We ran rev-vdW-DF2 on Co/Si-terminated CoSi(100): SiHOC(CH₃)(CHC(CH₃)(O))* -> SiOC(CH₃)(CHC(CH₃)(O))* + H* (remark: this method missed its lab check) and found that its activation barrier from the adsorbed reactant is 0.43 eV.
We ran rev-vdW-DF2 on MoOF₂(a) → MoF₂(a) + O(a) on the Mo(321) facet (remark: this method missed its lab check) and found that its activation barrier from the adsorbed reactant is 0.53 eV.
When the reaction C2H4* → CH2CH* + H* on W(110) is calculated with rev-vdW-DF2 (remark: this method missed its lab check), the activation barrier from the adsorbed reactant is 0.31 eV and the energy of the transition state relative to the gas-phase reactant is -1.57 eV.
When NiHCl(a) → NiCl(a) + H(a) on the Ni(111) facet is calculated with r2SCAN+rVV10//rev-vdW-DF2 (remark: the same calculation in rev-vdW-DF2 missed its lab check), the activation barrier from the adsorbed reactant is 0.29 eV.
When the reaction Ru(cyclo[C(CH(CH3)2)CHCHC(CH2)CHCH])(chd)* → Ru(chd)* + cyclo[C(CH(CH3)2)CHCHC(CH2)CHCH]* on Ru(0001) (chd: 1,3-cyclohexadiene) is calculated with rev-vdW-DF2 (remark: this method missed its lab check), the activation barrier from the adsorbed reactant is 0.73 eV.
When CH₄* dissociation to CH₃* + H* over ε-TaN(101̄1) with N termination is calculated with RPBE//rev-vdW-DF2, the activation barrier from the adsorbed reactant is 0.40 eV and the energy of the transition state relative to the gas-phase reactant is 0.38 eV.
When CCHCHCO* → CCHCHC* + O* on Rh(111) precovered with 6.0 O/nm² (simulation cell of 1.01 nm² in the surface plane) is calculated with rev-vdW-DF2 (remark: this method missed its lab check on clean surfaces' barriers; the layer rearranges into a higher form than its reference, and a lower one may exist), the activation barrier from the adsorbed reactant is 2.09 eV, the reverse activation barrier from the separately adsorbed products is 1.60 eV and the energy of the transition state less that on the clean surface, both relative to the gas is 1.30 eV.
When the breakup of surface-bound CHCHCHCHCHC into surface-bound CHCHCCHCHC and H fragments on (021)-oriented, Si-terminated C49 TiSi₂ (crystal axes chosen so that a < c < b) is calculated with RPBE//rev-vdW-DF2 (remark: the barrier may be far too high, as the path may not begin at the reactant's lowest pose), the activation barrier from the adsorbed reactant is 0.79 eV.
When the reaction MoHCp2* → MoCp2* + H* on Si-terminated tetragonal MoSi2(112) is calculated with optB88-vdW//rev-vdW-DF2 (remark: the same calculation in rev-vdW-DF2 missed its lab check), the activation barrier from the adsorbed reactant is 0.36 eV.
When NH₂(ads) → NH(ads) + H(ads) on Ir(111) with a preadsorbed NH density of 7.8 nm⁻² (simulation cell of 1.03 nm² in the surface plane) is calculated with optB88-vdW//rev-vdW-DF2 (remark: the same calculation in rev-vdW-DF2 missed its lab check on clean surfaces' barriers; the barrier may be far too high, as the path may not begin at the reactant's lowest pose; the layer rearranges into a higher form than its reference, and a lower one may exist; the barrier may be too low, as DFT didn't follow the whole path), the activation barrier from the adsorbed reactant is 1.79 eV, the reverse activation barrier from the separately adsorbed products is 1.30 eV and the energy of the transition state less that on the clean surface, both relative to the gas is 1.32 eV.
When the reaction cyclo[CH(SiH3)CHCHCHCH]* → cyclo[CH(SiH2)CHCHCHCH]* + H* on Si-terminated CoSi2(111) is calculated with optB88-vdW//rev-vdW-DF2 (remark: the same calculation in rev-vdW-DF2 missed its lab check; DFT didn't follow the whole path), the activation barrier from the adsorbed reactant is 0.81 eV and the energy of the transition state relative to the gas-phase reactant is 0.00 eV.
When the reaction cyclo[CH(SiH)CHCHCHCH]* → cyclo[CH(Si)CHCHCHCH]* + H* on Ni/Si-terminated NiSi(010) (axes b < a < c) is calculated with optB88-vdW//rev-vdW-DF2 (remark: the same calculation in rev-vdW-DF2 missed its lab check), the activation barrier from the adsorbed reactant is 0.71 eV.
We ran r2SCAN+rVV10//rev-vdW-DF2 on the reaction CHNH* → CNH* + H* on Al-terminated θ-CuAl2(001) (remark: the same calculation in rev-vdW-DF2 missed its lab check) and found that its activation barrier from the adsorbed reactant is 1.69 eV.
We ran r2SCAN+rVV10//rev-vdW-DF2 on the reaction SiH3I* → SiH2I* + H* on Ni-terminated δ-Ni2Si(100) (axes b < a < c) (remark: the same calculation in rev-vdW-DF2 missed its lab check; it probably has a faster way to split) and found that its activation barrier from the adsorbed reactant is 0.00 eV and its energy of the transition state relative to the gas-phase reactant is -2.61 eV.
When the reaction Al(N(CH3)2)2* → Al(N(CH3)2)* + N(CH3)2* on Al-terminated Al3Ti(110) is calculated with RPBE//rev-vdW-DF2, the activation barrier from the adsorbed reactant is 1.12 eV.
When scission of surface-bound CHCHCCHC into surface-bound CHCCHC and CH on Co(0001) is calculated with rev-vdW-DF2 (remark: this method missed its lab check), the activation barrier from the adsorbed reactant is 1.13 eV.
We ran RPBE//rev-vdW-DF2 on the reaction MoO* → Mo* + O* on Mo/N-terminated β-Mo2N(001) (remark: the saddle has no imaginary mode on a rigid slab) and found that its activation barrier from the adsorbed reactant is 1.20 eV.
We ran optB88-vdW//rev-vdW-DF2 on the reaction SiCl₂N(CH₃)₂* → N(CH₃)₂* + SiCl₂* on Si-terminated MnP-type RhSi(011) (axes b < a < c) (remark: the same calculation in rev-vdW-DF2 missed its lab check) and found that its activation barrier from the adsorbed reactant is 0.42 eV.
When the Al(C₂H₅)₃Br* → Al(C₂H₅)₂Br* + C₂H₅* reaction on aluminum-terminated γ-TiAl(110) is calculated with optB88-vdW//rev-vdW-DF2 (remark: the same calculation in rev-vdW-DF2 missed its lab check; only an estimate, as no saddle converged; further bonds break past the saddle), the activation barrier from the adsorbed reactant is 0.41 eV.
We ran r2SCAN+rVV10//rev-vdW-DF2 on SiCl₃* → SiCl₂* + Cl* on the Si-terminated Mo₅Si₃(110) surface (remark: the same calculation in rev-vdW-DF2 missed its lab check) and found that its activation barrier from the adsorbed reactant is 0.33 eV.
When the reaction CH3CH* → CH2CH* + H* on Si-terminated ZrSi2(021) (axes c < a < b) is calculated with rev-vdW-DF2 (remark: this method missed its lab check), the activation barrier from the adsorbed reactant is 0.48 eV.
We ran RPBE//rev-vdW-DF2 on the reaction Ti(CH3CH(CH3)O)3* → Ti(CH3CH(CH3)O)2* + CH3CH(CH3)O* on N/Ti-terminated TiN(100) and found that its activation barrier from the adsorbed reactant is 1.92 eV.
When TaCl₂* → TaCl* + Cl* on the Al-terminated Al₃Ta(110) surface is calculated with rev-vdW-DF2 (remark: this method missed its lab check), the activation barrier from the adsorbed reactant is 0.68 eV.
We ran RPBE//rev-vdW-DF2 on the surface reaction SiO(ads) → O(ads) + Si(ads) on Al/Ni-terminated NiAl(110) and found that its activation barrier from the adsorbed reactant is 0.61 eV and its energy of the transition state relative to the gas-phase reactant is -1.04 eV.
When the decomposition of surface-bound Al(N(CH₃)₂)(Me-amd) to adsorbed Al(N(CH₃)₂) and adsorbed N,N'-dimethylacetamidinate on the Al/Co-terminated (110) face of CoAl (Me-amd: N,N'-dimethylacetamidinate) is calculated with RPBE//rev-vdW-DF2, the activation barrier from the adsorbed reactant is 0.89 eV.
When the surface reaction CH₂OH* → CHOH* + H* on the Si-terminated PtSi(011) surface (axes b < a < c) is calculated with RPBE//rev-vdW-DF2 (remark: the barrier may be too low, as DFT didn't follow the whole path), the activation barrier from the adsorbed reactant is 1.46 eV.
We ran r2SCAN+rVV10//rev-vdW-DF2 on CH₃CC* → CH₂CC* + H* on the Si-terminated NbSi₂(101̄2) surface (remark: the same calculation in rev-vdW-DF2 missed its lab check) and found that its activation barrier from the adsorbed reactant is 1.22 eV.
We ran rev-vdW-DF2 on the surface reaction SiCl₂CH₃* → SiClCH₃* + Cl* on the Si-terminated IrSi(011) surface (axes b < a < c) (remark: this method missed its lab check) and found that its activation barrier from the adsorbed reactant is 0.02 eV.
We ran rev-vdW-DF2 on the splitting of surface-bound SiHOCH(CH₂N(CH₃)₂)(CH₃) into surface-bound SiOCH(CH₂N(CH₃)₂)(CH₃) and one hydrogen adatom on the (111) face of copper (remark: this method missed its lab check; a lower path, on which other bonds change too, may exist) and found that its activation barrier from the adsorbed reactant is 0.54 eV.